Calculated properties

TiV3SSe7 in Pm by rev-vdW-DF2 => mean density of states in a window of roughly ±0.4 eV centred on E_F 0.518 states/eV per atom, spin polarisation in the vicinity of the Fermi level 9.62 %, highest spin moment of any atom 0.880 μB
Ga2MnSbO8 in Cmmm, under 10 GPa pressure by r²SCAN => mean density of states in a window of roughly ±0.4 eV centred on E_F 0.226 states/eV per atom, spin polarisation in the vicinity of the Fermi level 75.58 %, highest spin moment of any atom 2.323 μB
Ni8ZrHfAs4 in Cmmm, (100)-plane biaxial strain: +2% by GGA-PBEsol => mean density of states in a window of roughly ±0.4 eV centred on E_F 0.721 states/eV per atom, strain energy 9.533 meV per atom, mean biaxial stress (tension positive) 5.945 GPa
Fe6TiGe4Si2 in P6/mmm by GGA-PBEsol (remark: doubtful) => mean density of states in a window of roughly ±0.4 eV centred on E_F 0.941 states/eV per atom, highest spin moment of any atom 1.405 μB
Al6Zn6ScY2 in Fmmm, -1.2% axial strain in the [001] direction by HSE06 => mean density of states in a window of roughly ±0.4 eV centred on E_F 0.217 states/eV per atom, strain energy 1.279 meV per atom, uniaxial stress (tension positive) -1.946 GPa
TaVIr2 in P4/mmm, P4/mmm order with 0% unlike pairs by v2-sregTM => mean density of states in a window of roughly ±0.4 eV centred on E_F 0.867 states/eV per atom
Ag2Cr in I4/mmm by GGA-PBEsol => mean density of states in a window of roughly ±0.4 eV centred on E_F 0.513 states/eV per atom, maximum zone-centre vibrational frequency of the computational cell 202.4 1/cm, highest spin moment of any atom 3.631 μB
Sb2Al5P4As3 in R3m by TPSS => mean density of states in a window of roughly ±0.4 eV centred on E_F 0.317 states/eV per atom
Sn3Au2Ag7 in P3m1 by GGA-PBEsol => mean density of states in a window of roughly ±0.4 eV centred on E_F 0.311 states/eV per atom
Sn4Ru6Pd in P3m1, under 6 GPa pressure by AM05+SOC => mean density of states in a window of roughly ±0.4 eV centred on E_F 0.966 states/eV per atom, highest spin moment of any atom 0.017 μB
WVTiTaS8 in P2/m by SOGGA11 => mean density of states in a window of roughly ±0.4 eV centred on E_F 0.558 states/eV per atom, spin polarisation in the vicinity of the Fermi level 12.70 %, highest spin moment of any atom 0.921 μB
RuMoTa4C2N4 in Cm by GGA-PBEsol => mean density of states in a window of roughly ±0.4 eV centred on E_F 0.432 states/eV per atom